V₃Ni₅Sb₅ (C2) was studied in HSE06, where its calculated band gap equals 0.61 eV.
BaCu₂Zn (R-3m) was studied in r²SCAN (remark: metallic, and in good metals electrons carry most of the heat), where its bulk over shear modulus equals 2.78, its longitudinal sound speed equals 3.54 km/s, its transverse sound speed equals 1.75 km/s, its mean sound speed equals 1.96 km/s, its Debye temperature equals 208 K and its minimum lattice thermal conductivity equals 0.49 W/(m K).
Na₂LiUO₄ (I4/mmm) was studied in HSE06, where its calculated band gap equals 3.66 eV.
Within r²SCAN, TaNi₆Sn (P4/mmm) is found to have an interband ε2 (0.5 eV) of 19, an interband ε2 (0.75 eV) of 42, an interband ε2 (1 eV) of 70, an interband ε2 (1.25 eV) of 51, an interband ε2 (1.5 eV) of 52 and an interband ε2 (2 eV) of 27.
brannerite-type PuTi₂O₆ was studied in r²SCAN+U, where its volume equals 12.4 Å³ per atom.
MnRhSb (F-43m) was studied in r²SCAN (remark: metallic, and in good metals electrons carry most of the heat), where its electronic thermal conductivity by Wiedemann Franz at 300 K (PBEsol) equals 29 W/(m K), its bulk over shear modulus equals 3.33, its longitudinal sound speed equals 4.56 km/s, its transverse sound speed equals 2.11 km/s, its mean sound speed equals 2.38 km/s, its Debye temperature equals 266 K and its minimum lattice thermal conductivity equals 0.69 W/(m K).
FeHfF₆ (Immm) was studied in r²SCAN+U, where its formation energy equals -3.49 eV per atom.
Nb₃Ge₂ (P4/mbm) was studied in r²SCAN, where its shear modulus equals 97.2 GPa, its Young's modulus equals 249 GPa, its Poisson ratio equals 0.28, its density equals 8.42 g/cm³, its hydrostatic bulk modulus equals 187 GPa and its universal anisotropy index equals 0.18.